A (001) slab of triclinic SnZnO2 in P-1, No. 2 (t_film = 4.4 Å) was studied in HSE, where its theoretical Eg (direct) equals 3.451 eV.
Within GGA-PBEsol, the point defect I_Se in tetragonal Mg2CdZnSe4 in I-42m, No. 121 (substitution level 1/16) is found to have an energy of substitution of 1.40 eV.
Within OFR2, the point defect Au_i^0 in orthorhombic La4Pt3Au in Pmm2, No. 25 (32-atom supercell, elemental reference states) (remark: doubtful: it includes the strain energy of another functional's geometry) is found to have a defect formation enthalpy ΔHf of 0.54 eV.
Within HSE12s, a (010) slab of monoclinic Pt2AuZn6 in C2/m, No. 12 (t_film = 5.7 Å) is found to have an electron work function of 4.41 eV.
Within MACE-MPA-0 (machine-learned potential), rhombohedral PdNi5Te6Se2 in R3m, No. 160 is found to have a cell volume per atom of 21.5 Å3/atom.
A nanosheet of SbSeO was studied in HSE, where its electron affinity (EA) equals 3.22 eV.
A (100) slab of monoclinic Ti3MoN2 in C2/m, No. 12 (t_film = 12.7 Å) was studied in HSE (remark: doubtful: it includes the strain energy of another functional's geometry), where its surface formation energy equals 1.81 J/m2.
Within r²SCAN+D3(BJ), a sheet of TiBr2 in C2/m (4 layers) is found to have an average nearest-neighbour interatomic distance of 2.589 Å, a vertical distance between the top and bottom atoms of 23.91 Å and an average interlayer distance d of 6.709 Å.
The point defect S_Cl (site 1 of 3) in orthorhombic Zr2BrCl5 in Amm2, No. 38 (substitution level 1/20) was studied in r²SCAN+D3(BJ), where its lattice parameter a equals 6.076 Å, its unit-cell parameter b equals 10.98 Å, its unit-cell edge length c equals 6.498 Å, its doped-site bond distance d_avg, averaged over the 2 nearest neighbours equals 2.433 Å and its relative change in volume per atom equals -0.666 %.
Within GGA-PBEsol, a (10-10) slab of rhombohedral CsIBr2 in R-3m, No. 166 (t_film = 3.7 Å) (remark: doubtful: a label or description may not fit the structure that was computed) is found to have a theoretical bandgap of 2.61 eV.
CaPd3Au2 in P6/mmm was studied in PET-OMat-S (machine-learned potential), where its formation energy from the elements equals -0.47 eV atom⁻¹.
Within LDA, Cd substituting for Al in LaYAl2 in P4/mmm (1 in 16) (remark: doubtful: it includes the strain energy of another functional's geometry) is found to have an energy of substitution of 0.07 eV.